Relaxed structures from a DFT study of N on O's site in TiO2 (I41/amd)

They can include metastable forms and reference structures, such as a clean host or a free molecule. Learned potentials proposed many of the starting structures, and made any amorphous part.

A periodic cell (NO107Ti54, net moment 1 μB), relaxed in HSE06:
162
Lattice="-3.7775 7.5551 9.5809 -7.5551 3.7775 -9.5809 -13.2214 -1.8888 4.7904" pbc="T T T"
O -15.133 2.842 -6.403
O -11.353 2.845 -6.388
O -7.571 2.815 -6.396
Ti -13.236 2.82 -5.979
Ti -9.448 2.825 -5.975
Ti -5.68 2.832 -6.004
O -13.227 4.723 -5.581
O -9.446 4.717 -5.57
O -17.006 2.833 -4.004
O -13.219 2.835 -4.014
O -9.445 2.83 -3.999
O -5.676 2.835 -4.022
O -9.409 6.605 -4.019
Ti -16.984 4.718 -3.587
Ti -13.217 4.737 -3.594
Ti -9.446 4.715 -3.592
O -15.098 4.723 -3.177
O -11.324 4.718 -3.174
O -7.552 4.716 -3.174
O -9.446 0.943 -1.612
O -17.007 0.962 -1.619
O -13.22 0.957 -1.615
O -5.684 0.98 -1.626
O -1.942 1.007 -1.645
O -20.764 4.705 -1.63
O -13.213 4.704 -1.623
O -9.444 4.735 -1.612
O -5.667 4.726 -1.624
O -16.983 4.761 -1.612
O -9.369 8.585 -1.621
Ti -11.342 0.926 -1.193
Ti -7.575 0.948 -1.2
Ti -15.117 0.99 -1.221
Ti -3.825 0.974 -1.197
Ti -18.887 4.713 -1.21
Ti -11.334 4.676 -1.198
Ti -7.552 4.72 -1.203
Ti -15.099 4.755 -1.2
Ti -11.146 8.401 -1.157
O -18.887 2.834 -0.792
O -11.327 2.82 -0.772
O -7.565 2.836 -0.777
O -3.803 2.846 -0.777
O -15.111 2.866 -0.787
O -18.892 6.617 -0.785
O -11.413 6.575 -0.763
O -7.553 6.612 -0.78
O -15.007 6.666 -0.774
N -11.806 10.261 -0.838
O -11.341 0.933 0.79
O -7.565 0.946 0.78
O -15.126 0.974 0.764
O -3.773 0.964 0.788
O -18.876 4.721 0.769
O -15.109 4.749 0.772
O -11.317 4.697 0.789
O -7.541 4.718 0.777
O -11.208 8.449 0.824
O -15.116 8.529 0.815
Ti -18.891 2.822 1.188
Ti -11.328 2.821 1.217
Ti -7.539 2.845 1.201
Ti -15.115 2.86 1.193
Ti -3.763 2.853 1.208
Ti -22.613 6.596 1.162
Ti -18.86 6.592 1.175
Ti -15.083 6.64 1.195
Ti -11.327 6.579 1.235
Ti -7.554 6.608 1.188
Ti -11.365 10.343 1.2
Ti -15.122 10.429 1.23
O -17.001 2.843 1.609
O -13.225 2.835 1.617
O -9.439 2.828 1.632
O -5.665 2.836 1.617
O -20.753 6.597 1.599
O -16.983 6.627 1.601
O -13.207 6.624 1.631
O -9.428 6.561 1.634
O -13.244 10.38 1.641
O -11.376 -1.052 3.182
O -15.118 2.837 3.167
O -11.335 2.827 3.184
O -7.548 2.838 3.183
O -3.767 2.842 3.173
O -18.865 6.606 3.163
O -15.102 6.611 3.179
O -11.325 6.583 3.198
O -7.542 6.617 3.179
Ti -13.31 -0.985 3.561
Ti -9.473 -0.955 3.596
Ti -17.001 2.836 3.585
Ti -13.226 2.807 3.587
Ti -9.428 2.817 3.591
Ti -5.655 2.793 3.596
Ti -1.867 2.809 3.579
Ti -20.697 6.622 3.606
Ti -16.963 6.618 3.592
Ti -13.208 6.611 3.614
Ti -9.418 6.608 3.6
Ti -5.664 6.684 3.564
O -13.258 0.933 4
O -9.471 0.942 4.014
O -16.997 4.724 4.004
O -13.235 4.707 4.017
O -9.43 4.712 4.037
O -5.641 4.748 4.016
O -20.733 8.5 4.019
O -17.005 8.499 4.006
O -13.229 8.491 4.019
O -9.45 8.487 4.009
O -13.141 -1.013 5.506
O -5.616 6.658 5.529
O -16.986 2.837 5.569
O -13.207 2.806 5.572
O -9.381 2.842 5.591
O -5.649 2.834 5.556
O -20.769 6.607 5.569
O -16.987 6.614 5.562
O -13.218 6.598 5.577
O -9.391 6.591 5.591
Ti -5.555 4.784 5.866
Ti -13.199 0.918 5.957
Ti -16.997 4.73 5.966
Ti -13.251 4.703 5.955
Ti -9.511 4.708 5.975
Ti -20.79 8.508 5.998
Ti -17 8.51 5.991
Ti -13.232 8.494 5.991
Ti -9.461 8.498 5.975
O -15.092 0.912 6.394
O -11.32 0.943 6.398
O -3.764 4.598 6.435
O -18.883 4.729 6.391
O -15.103 4.707 6.395
O -11.308 4.711 6.386
O -22.672 8.487 6.397
O -18.887 8.51 6.404
O -15.111 8.489 6.411
O -11.338 8.479 6.4
O -7.575 8.505 6.39
O -7.297 4.733 6.625
O -16.991 4.743 7.953
O -13.22 4.727 7.96
O -9.455 4.713 7.982
O -5.245 5.58 8.268
Ti -15.139 4.726 8.383
Ti -11.418 4.733 8.42
Ti -7.722 4.79 8.435
O -15.095 2.832 8.797
O -18.906 6.65 8.771
O -15.111 6.606 8.804
O -11.333 6.617 8.8
O -7.663 6.653 8.832
O -15.144 4.712 10.353
O -11.355 4.73 10.353
Ti -15.135 6.603 10.798
Ti -11.342 6.634 10.797
Ti -18.923 6.661 10.757
O -17.028 6.638 11.181
O -13.247 6.619 11.208
O -9.466 6.622 11.207

A periodic cell (NO107Ti54, charge +1, net moment 2 μB), relaxed in HSE06:
162
Lattice="-3.7775 7.5551 9.5809 -7.5551 3.7775 -9.5809 -13.2214 -1.8888 4.7904" pbc="T T T"
O -15.125 2.831 -6.415
O -11.385 2.836 -6.414
N -7.555 2.837 -6.137
Ti -13.274 2.841 -5.987
Ti -9.571 2.839 -5.941
Ti -5.542 2.836 -5.937
O -13.244 4.723 -5.569
O -9.304 4.692 -5.595
O -17.009 2.831 -4.014
O -13.223 2.837 -4.015
O -9.578 2.836 -3.975
O -5.529 2.834 -3.972
O -9.459 6.591 -4.029
Ti -17.001 4.718 -3.592
Ti -13.225 4.726 -3.594
Ti -9.436 4.717 -3.564
O -15.119 4.73 -3.168
O -11.343 4.748 -3.175
O -7.554 4.682 -3.169
O -16.948 0.942 -1.621
O -13.21 0.945 -1.619
O -9.439 0.936 -1.621
O -5.667 0.936 -1.618
O -1.884 0.947 -1.607
O -17.012 4.676 -1.609
O -13.226 4.717 -1.614
O -9.442 4.727 -1.621
O -5.666 4.729 -1.618
O -20.777 4.762 -1.629
O -13.221 8.497 -1.617
O -9.444 8.498 -1.621
Ti -15.064 0.945 -1.192
Ti -11.33 0.94 -1.203
Ti -3.762 0.948 -1.2
Ti -7.55 0.955 -1.185
Ti -18.903 4.739 -1.204
Ti -15.122 4.718 -1.195
Ti -11.353 4.708 -1.205
Ti -7.555 4.723 -1.183
Ti -11.336 8.471 -1.208
O -19.027 2.802 -0.8
O -15.095 2.832 -0.774
O -11.325 2.828 -0.79
O -7.552 2.835 -0.775
O -3.78 2.831 -0.782
O -18.881 6.604 -0.788
O -15.123 6.609 -0.784
O -11.333 6.611 -0.785
O -7.554 6.611 -0.778
O -11.33 10.388 -0.767
O -15.109 0.944 0.782
O -11.335 0.942 0.772
O -7.559 0.945 0.777
O -3.771 0.942 0.777
O -18.874 4.704 0.763
O -15.104 4.726 0.78
O -11.334 4.716 0.767
O -7.557 4.724 0.783
O -15.105 8.501 0.774
O -11.331 8.497 0.793
Ti -11.329 10.387 1.131
Ti -18.888 2.827 1.227
Ti -15.108 2.834 1.197
Ti -11.328 2.827 1.195
Ti -7.554 2.835 1.206
Ti -3.776 2.829 1.194
Ti -22.664 6.605 1.196
Ti -18.88 6.604 1.196
Ti -15.105 6.61 1.195
Ti -11.329 6.599 1.19
Ti -7.556 6.618 1.202
Ti -15.109 10.384 1.179
O -13.217 2.837 1.616
O -9.443 2.831 1.617
O -5.662 2.836 1.619
O -16.99 2.861 1.619
O -20.777 6.588 1.609
O -16.996 6.605 1.615
O -13.219 6.61 1.608
O -9.444 6.607 1.612
O -13.208 10.387 1.649
O -11.334 -0.947 3.177
O -15.104 2.826 3.178
O -11.329 2.837 3.171
O -7.556 2.835 3.174
O -3.767 2.792 3.18
O -18.887 6.606 3.165
O -11.332 6.571 3.162
O -15.099 6.652 3.176
O -7.565 6.651 3.182
Ti -13.223 -0.916 3.586
Ti -9.463 -0.943 3.588
Ti -16.981 2.838 3.594
Ti -13.214 2.847 3.585
Ti -9.442 2.828 3.594
Ti -5.664 2.833 3.592
Ti -1.88 2.849 3.585
Ti -20.776 6.604 3.585
Ti -16.996 6.611 3.589
Ti -13.21 6.603 3.582
Ti -9.456 6.596 3.589
Ti -5.666 6.612 3.592
O -13.213 0.948 4.007
O -9.444 0.945 4.013
O -16.984 4.723 4.006
O -13.225 4.732 4.001
O -9.439 4.728 4.008
O -5.665 4.722 4.005
O -20.777 8.498 4.01
O -17.015 8.5 4.009
O -13.086 8.532 3.989
O -9.581 8.531 3.991
O -13.223 -0.939 5.586
O -17 2.834 5.567
O -13.218 2.847 5.56
O -9.448 2.84 5.57
O -5.674 2.836 5.566
O -20.783 6.613 5.566
O -17.006 6.607 5.562
O -13.232 6.63 5.55
O -9.431 6.631 5.554
O -5.658 6.607 5.567
Ti -13.22 0.957 5.982
Ti -17.001 4.721 5.985
Ti -13.225 4.729 5.987
Ti -9.442 4.723 5.986
Ti -5.67 4.721 5.984
Ti -20.772 8.498 5.972
Ti -17.001 8.496 5.97
Ti -13.218 8.506 6.008
Ti -9.45 8.503 6.013
O -15.11 0.955 6.399
O -11.334 0.954 6.401
O -18.892 4.721 6.41
O -15.111 4.729 6.403
O -11.333 4.746 6.398
O -7.556 4.729 6.404
O -3.778 4.712 6.411
O -22.679 8.5 6.441
O -18.878 8.5 6.396
O -15.111 8.472 6.403
O -11.33 8.547 6.41
O -7.545 8.473 6.41
O -16.997 4.718 7.961
O -13.221 4.716 7.956
O -9.446 4.724 7.958
Ti -15.115 4.723 8.377
Ti -11.335 4.726 8.376
Ti -7.557 4.717 8.378
O -15.113 2.826 8.796
O -18.866 6.61 8.807
O -15.108 6.604 8.802
O -11.336 6.609 8.797
O -7.552 6.609 8.803
O -15.114 4.711 10.356
O -11.341 4.711 10.352
Ti -18.888 6.605 10.775
Ti -15.104 6.604 10.772
Ti -11.328 6.603 10.763
O -16.998 6.61 11.208
O -13.231 6.607 11.193
O -9.458 6.608 11.18

A periodic cell (NO107Ti54, charge -1), relaxed in HSE06:
162
Lattice="-3.7775 7.5551 9.5809 -7.5551 3.7775 -9.5809 -13.2214 -1.8888 4.7904" pbc="T T T"
O -15.123 2.834 -6.414
O -11.377 2.833 -6.425
N -7.555 2.832 -6.39
Ti -13.21 2.834 -5.995
Ti -9.39 2.832 -5.999
Ti -5.721 2.833 -5.999
O -13.232 4.727 -5.569
O -9.476 4.732 -5.56
O -16.985 2.835 -4.015
O -13.209 2.836 -4.015
O -9.447 2.834 -3.996
O -5.662 2.834 -3.995
O -9.439 6.615 -4.008
Ti -16.997 4.719 -3.595
Ti -13.219 4.718 -3.595
Ti -9.447 4.71 -3.597
O -15.107 4.722 -3.174
O -11.334 4.733 -3.171
O -7.554 4.726 -3.174
O -16.953 0.944 -1.633
O -13.208 0.946 -1.62
O -9.441 0.947 -1.614
O -5.665 0.947 -1.615
O -1.89 0.948 -1.617
O -20.776 4.71 -1.613
O -16.994 4.728 -1.618
O -13.22 4.723 -1.617
O -9.444 4.722 -1.613
O -5.664 4.721 -1.614
O -13.224 8.495 -1.618
O -9.442 8.493 -1.617
Ti -15.123 0.946 -1.201
Ti -7.561 0.945 -1.203
Ti -3.78 0.939 -1.199
Ti -11.339 0.951 -1.197
Ti -18.887 4.717 -1.194
Ti -15.108 4.726 -1.197
Ti -11.332 4.742 -1.192
Ti -7.557 4.728 -1.202
Ti -11.333 8.539 -1.188
O -18.854 2.843 -0.769
O -15.098 2.838 -0.775
O -11.33 2.837 -0.775
O -7.553 2.836 -0.78
O -3.775 2.834 -0.778
O -18.886 6.609 -0.779
O -15.105 6.61 -0.777
O -11.332 6.609 -0.773
O -7.555 6.61 -0.778
O -11.333 10.387 -0.833
O -15.116 0.946 0.779
O -11.336 0.947 0.779
O -7.567 0.948 0.775
O -3.792 0.946 0.777
O -18.893 4.726 0.783
O -15.111 4.724 0.781
O -11.336 4.725 0.784
O -7.557 4.723 0.779
O -15.125 8.498 0.777
O -11.333 8.502 0.773
Ti -18.883 2.822 1.195
Ti -15.105 2.832 1.197
Ti -11.333 2.837 1.194
Ti -7.557 2.832 1.193
Ti -3.777 2.829 1.197
Ti -22.668 6.604 1.199
Ti -18.89 6.606 1.197
Ti -15.109 6.612 1.198
Ti -11.332 6.624 1.195
Ti -7.552 6.61 1.197
Ti -15.118 10.388 1.212
Ti -11.332 10.388 1.294
O -16.996 2.84 1.62
O -13.222 2.833 1.617
O -9.446 2.837 1.616
O -5.67 2.834 1.615
O -20.777 6.617 1.617
O -17 6.613 1.616
O -13.222 6.618 1.619
O -9.442 6.618 1.619
O -13.254 10.389 1.598
O -11.335 -0.942 3.172
O -15.108 2.831 3.176
O -11.333 2.833 3.175
O -7.558 2.835 3.172
O -3.782 2.839 3.172
O -18.888 6.603 3.173
O -15.113 6.599 3.173
O -11.332 6.619 3.179
O -7.551 6.602 3.173
Ti -13.22 -0.979 3.601
Ti -9.44 -0.949 3.59
Ti -17 2.832 3.593
Ti -13.222 2.819 3.6
Ti -9.448 2.834 3.594
Ti -5.671 2.835 3.592
Ti -1.89 2.829 3.597
Ti -20.779 6.62 3.594
Ti -17.001 6.612 3.593
Ti -13.222 6.611 3.6
Ti -9.444 6.617 3.598
Ti -5.666 6.613 3.596
O -13.22 0.945 4.016
O -9.446 0.946 4.011
O -16.999 4.719 4.013
O -13.22 4.719 4.016
O -9.444 4.72 4.013
O -5.666 4.722 4.013
O -20.772 8.498 4.003
O -17.006 8.495 4.008
O -13.252 8.488 4.021
O -9.41 8.488 4.021
O -13.222 -0.947 5.563
O -16.998 2.832 5.571
O -13.222 2.829 5.573
O -9.444 2.831 5.569
O -5.669 2.834 5.568
O -20.762 6.609 5.567
O -16.989 6.607 5.568
O -13.216 6.605 5.575
O -9.449 6.605 5.575
O -5.669 6.609 5.571
Ti -13.22 0.93 5.984
Ti -16.994 4.719 5.989
Ti -13.219 4.718 5.985
Ti -9.442 4.723 5.988
Ti -5.661 4.718 5.991
Ti -20.766 8.499 6.001
Ti -16.994 8.498 5.987
Ti -13.223 8.504 5.984
Ti -9.438 8.507 5.987
O -15.111 0.938 6.408
O -11.331 0.938 6.408
O -18.885 4.722 6.407
O -15.109 4.72 6.408
O -11.333 4.715 6.408
O -7.557 4.721 6.406
O -3.779 4.72 6.401
O -22.632 8.5 6.389
O -18.861 8.501 6.393
O -15.103 8.497 6.407
O -11.331 8.498 6.405
O -7.554 8.495 6.408
O -16.997 4.718 7.965
O -13.221 4.719 7.967
O -9.445 4.718 7.965
Ti -15.109 4.724 8.388
Ti -11.336 4.721 8.385
Ti -7.557 4.729 8.384
O -15.108 2.833 8.803
O -18.875 6.607 8.803
O -15.107 6.611 8.802
O -11.333 6.611 8.796
O -7.559 6.61 8.793
O -15.115 4.722 10.359
O -11.342 4.721 10.356
Ti -18.88 6.612 10.781
Ti -15.113 6.612 10.779
Ti -11.337 6.61 10.776
O -17.002 6.615 11.191
O -13.231 6.612 11.193
O -9.47 6.613 11.181
